First-principles data

oxygen-vacancy complex with 2 hydrogen atoms near the interface of SiO2-capped 4H-SiC(11-20), 0.6 Å into the a-SiO2 from interface 1 by HISS (remark: one site in one model; shallow levels aren't counted; the passivant doesn't stay bonded at the defect; the defect moves or rebonds away from this site) => stable charge with the Fermi level at the VBM of 4H-SiC 1 e, stable charge with the Fermi level at the CBM of 4H-SiC 0.00 e
a Si dangling bond (backed by three C) with added SH near the interface of Al2O3 on 4H-SiC(0001), 0.9 Å into the 4H-SiC from interface 1, the Si face, (0001), of 4H-SiC against Al2O3 by HISS (remark: one site in one model; shallow levels aren't counted; a lower structure may be missing; the passivant also bonds to other atoms; the passivant doesn't stay bonded at the defect; the defect moves or rebonds away from this site; a nearby site is lower; a lower state of another sort isn't counted; its depth differs with its charge) => stable charge with the Fermi level at the VBM of 4H-SiC 2 e, stable charge with the Fermi level at the CBM of 4H-SiC 0.00 e